* monoclinic Lu<sub>4</sub>Al<sub>2</sub>O<sub>9</sub>: r2SCAN shear modulus μ 76 GPa, E 195 GPa
* orthorhombic Tb<sub>3</sub>Pd<sub>4</sub>As<sub>4</sub> in Immm: r2SCAN phonon-limited resistivity at 300 K along the most conductive direction (r2SCAN) 56.93 uOhm cm
* SrPt4P6 in C2/c: HSE06 calculated energy gap 0.79 eV
* rhombohedral PbInSeI in R3m, temperature: 300: Boltzmann equation in PET-MAD, on a structure that the potential relaxed and DFT didn't isotropic average of the lattice thermal conductivity κ<sub>l</sub> at 300 K from MLP-based BTE calculations 0.62 W m⁻¹ K⁻¹, lattice contribution to the thermal conductivity at 300 K, maximum over all directions (Boltzmann transport, machine-learnt potential) 0.70 W m⁻¹ K⁻¹, lowest principal lattice thermal conductivity (LTC) at 300 K from a phonon BTE calculation with a machine learning potential (MLP) 0.47 W m⁻¹ K⁻¹, highest-to-lowest directional ratio of lattice thermal conductivity κ<sub>l</sub> at 300 K obtained by solving the BTE with a machine learning potential (MLP) 1.48, average isotopically pure lattice thermal conductivity at 300 K (BTE, machine-learning potential) 0.62 W m⁻¹ K⁻¹, mode-averaged relative phonon linewidth ⟨Γ/ω⟩ (MLFF + BTE, 300 K) 6.60 %
* tetragonal BaSrErTaO<sub>6</sub> in I-4, spin-restricted: r²SCAN+rVV10 calculated density 7.77 g cm⁻³
* CaMnO3 in Pnma, (210) surface: r²SCAN+U surface energy σ 1.60 J/m2
* trigonal Bi<sub>4</sub>As<sub>2</sub>S<sub>3</sub> in P-3m1: HSE06+D3 average volume per atom 25.0 Å³ per atom
* 2H-WSe2 in P63/mmc: r²SCAN+D4 shear modulus μ 36 GPa, E 87 GPa; vs expt.: WSe2 (P63/mmc): Young's modulus 258.6 GPa (monolayer)
* trigonal Rh<sub>11</sub>VO<sub>18</sub> in P3, gap: own, wavelength: 365, period: 100, width: 30, height: 150: r²SCAN+U, with independent particles 365 nm refractive index (RI) of the film 2.54, film extinction coefficient at 365 nm 2.32
* wurtzite GeSi in P63mc: r²SCAN+rVV10 E<sub>f</sub> 0.03 eV atom⁻¹
* rhombohedral SrThAs<sub>2</sub> in R-3m: DD-RSH-CAM with spin-orbit coupling calculated energy gap 0.47 eV
* Hf2ZrB2C2 in R3m: PBEsol phonon-limited resistivity along the most conductive direction at 300 K, including spin-orbit coupling 10.09 uOhm cm, ratio of the largest to the smallest principal resistivity with spin-orbit coupling (SOC) 1.15, electrical resistivity due to phonon scattering at 77 K in the Ziman approximation, with spin-orbit interaction 0.75 uOhm cm, phonon-limited (1/ρ)(dρ/dT) at T = 300 K (with SOC) 0.514 % per K, Drude momentum relaxation time at T = 300 K including spin–orbit interaction 30.0 fs, ħω_p (PBEsol+SOC) 3.84 eV
* (0001) rhombohedral LiBeSc<sub>2</sub>Ti<sub>4</sub>N<sub>7</sub> surface in R3m: r2SCAN surface energy σ 1.11 J/m2
* tetragonal Li<sub>2</sub>Pd<sub>2</sub>H<sub>3</sub> in P4/mmm: r2SCAN E<sub>f</sub> -0.35 eV atom⁻¹
* (610) monoclinic TiNb<sub>2</sub> surface in P2<sub>1</sub>/m: r²SCAN+rVV10 surface energy σ 2.41 J/m2
* tetragonal ThSn<sub>4</sub> in P4/mmm: r2SCAN calculated density 8.52 g cm⁻³, energy relative to competing phases 58 meV per atom, atomisation energy per atom 4.09 eV atom⁻¹, electronic DOS g(E<sub>F</sub>) 0.64 per eV per atom